Calculated properties

In diffusion along the Σ7 (21-30)[0001] symmetric tilt grain boundary in hcp Ru | DFT-PBEsol (remark: the same calculation in r2SCAN missed its lab check; may depend on the cell's width) | Ea along [45̄10], with any defect formation energy included 4.78 eV | activation energy difference relative to bulk diffusion, along the easiest direction -1.31 eV | difference between grain-boundary and bulk activation energies plus segregation energy (lowest-barrier direction) -3.16 eV